{"compound": "manganese rhodium oxide MnRh₂O₄", "space_group": "Pnma, no. 62", "method": "r²SCAN+U", "calculated Eg^dir [eV]": 1.45}
{"compound": "Rb3NaBaW3O12", "space_group": "Ia-3", "method": "r²SCAN", "E_f [eV atom⁻¹]": -2.5}
{"compound": "cubic double perovskite Sr₂AlTaO₆", "method": "PBE0", "clamped-ion dielectric permittivity ε(∞)": 3.84, "frequency of the lowest-lying optic mode at the zone centre [cm⁻¹]": 43, "highest optical phonon frequency for q → 0 including the nonanalytic term [cm⁻¹]": 880}
{"compound": "TlTaO₃F₂", "space_group": "Cc, no. 9", "method": "a calculation of effective masses (r²SCAN on HSE06's structure, without spin-orbit coupling)", "electron DOS mass [m_0]": 0.73, "hole density-of-states effective mass [m_0]": 5.05, "avg. mh* [m_0]": 3.07, "smallest splitting between the lowest and next conduction bands near the conduction band minimum [eV]": 2.14, "smallest principal value of the conduction-band effective mass tensor [m_0]": 0.48, "electron effective mass in the heaviest direction [m_0]": 1.11}